Within GGA-PBE, a (010)-oriented orthorhombic NbW surface (Cmmm) (4.5 Å thick layer) is found to have a density of states within about 0.2 eV of the Fermi level of 1.176 states/eV per atom. a (001)-oriented tetragonal tantalum disilicide surface (I4/mmm) (4.1 Å thick layer) was studied in r2SCAN meta-GGA, where its density of states within about 0.2 eV of the Fermi level equals 0.656 states/eV per atom. a (11-20)-oriented rhombohedral Co2PtNi2 surface (R3m) (3.9 Å thick layer) was studied in r2SCAN meta-GGA, where its density of states within about 0.2 eV of the Fermi level equals 0.847 states/eV per atom, its spin polarisation near the Fermi level equals -55.99 % and its largest spin moment on one atom equals 2.152 μB. The (111) surface of Ta (Im-3m) (10.4 Å film) was studied in GGA-PBE, where its density of states within about 0.2 eV of the Fermi level equals 1.087 states/eV per atom. A slab cut parallel to the (110) plane of KHg2 (thickness ~11 Å, Cd replacing the outermost Hg atoms) was studied in r2SCAN meta-GGA (remark: doubtful), where its density of states within about 0.2 eV of the Fermi level equals 0.455 states/eV per atom. Within rev-vdW-DF2, a 2D slab of rhombohedral CaSiTe3 (R3m) (1L) is found to have a density of states within about 0.2 eV of the Fermi level of 0.666 states/eV per atom. Within GGA-PBE, a (100)-oriented orthorhombic Pd2GeSi surface (Pmn2_1) (5.1 Å thick layer) is found to have a density of states within about 0.2 eV of the Fermi level of 0.369 states/eV per atom. Within GGA-PBEsol, tetragonal LiLaBi2 (P4/nmm) is found to have a density of states within about 0.2 eV of the Fermi level of 0.311 states/eV per atom. Within GGA-PBEsol, the (110) surface of rock-salt ZrN (Fm-3m) (8.0 Å film) is found to have a density of states within about 0.2 eV of the Fermi level of 0.516 states/eV per atom. a (110)-oriented orthorhombic FeCoB surface (Fmmm) (5.4 Å thick layer) was studied in GGA-PBE, where its density of states within about 0.2 eV of the Fermi level equals 0.864 states/eV per atom, its spin polarisation near the Fermi level equals -49.12 % and its largest spin moment on one atom equals 2.755 μB. Within revPBE+D3(BJ), a (11-20)-oriented rhombohedral antimony surface (R-3m) (4.4 Å thick layer) is found to have a density of states within about 0.2 eV of the Fermi level of 0.283 states/eV per atom. Within GGA-PBE, a (010)-oriented monoclinic Sr2PdZnSi6 surface (Cm) (4.4 Å thick layer) (remark: doubtful) is found to have a density of states within about 0.2 eV of the Fermi level of 0.547 states/eV per atom. Within GGA-PBEsol, monoclinic Co2InSb (P2_1) is found to have a density of states within about 0.2 eV of the Fermi level of 0.603 states/eV per atom. Within DFT-LDA, a (100)-oriented orthorhombic NbNi3 surface (Pmmn) (8.5 Å thick layer) is found to have a density of states within about 0.2 eV of the Fermi level of 0.739 states/eV per atom. The (100) surface of TaV (P21/m) (5.5 Å film) was studied in RPBE, where its density of states within about 0.2 eV of the Fermi level equals 1.396 states/eV per atom. a (100)-oriented rutile ruthenium(IV) oxide surface (4.5 Å thick layer) was studied in vdW-DF-C09, where its density of states within about 0.2 eV of the Fermi level equals 0.945 states/eV per atom.